Sc₂Au₂Cd₃ in R-3m, -2.4% equibiaxial strain in (0001) by r²SCAN -> atomic volume 20 Å³ per atom
zinc-blende SiGe, under uniaxial strain of +2% in the [001] direction by PBEsol -> atomic volume 21 Å³ per atom
SbGa₂NAs₂ in Imm2 by mBEEF -> atomic volume 21 Å³ per atom
ScCd₂Zn in Fm-3m by PET-MAD-S 1.6 (machine-learned potential) -> atomic volume 19 Å³ per atom
Ti₃Ni₄Ge₄ in Immm, -1% equibiaxial strain in (001) by r²SCAN -> atomic volume 14 Å³ per atom
AgZnGaSe3 in Cm, +1.5% uniaxial strain along [010] by HSE06 -> atomic volume 25 Å³ per atom
MgZnHg₂Te₄ in I-42m by HSE06 -> atomic volume 33 Å³ per atom
KCdCrBr₆ in P312, -0.5% equibiaxial strain in (0001) by HSE06 -> atomic volume 34 Å³ per atom